{"compound": "gamma-TiCu", "space_group": "P4/nmm", "system": "biaxially strained by -1.2% in the (100) plane", "method": "DFT (PBEsol)", "remark": "without LO-TO splitting", "top zone-centre optical mode [1/cm]": 316}